formula; system; functional; remark; result
wurtzite aluminium nitride; H_i–B_Al pair, charge 0, spin 1/2, about Cs symmetry, nucleus: Al with 4 N at 1.87 to 1.93 Å, 3.1 Å from the atom with the most spin, mean of 2 alike; DFT-HSE06; this charge is never the stable one; "aluminum-27 nuclear quadrupole coupling eQV_zz/h 2.87 MHz; EFG asymmetry parameter η 0.85; spin density integrated over the atom's Voronoi cell 0.011 electrons; spin-up minus spin-down s occupation in the atom's PAW sphere 0.002 electrons; spin-up minus spin-down p occupation in the atom's PAW sphere 0.002 electrons; atomic d spin population ρd (PAW sphere) 0.002 electrons"
θ-aluminium oxide; H_i–Va_Al pair, charge 0, spin 1, on the Al site with 4 O at a mean 1.77 Å, about C1 symmetry, nucleus: Al with 4 O at 1.75 to 1.80 Å, 3.4 Å from the atom with the most spin; r²SCAN on HSE06 geometries; -; "aluminum-27 nuclear quadrupole coupling eQV_zz/h -7.64 MHz; spin density integrated over the atom's Voronoi cell -0.003 electrons"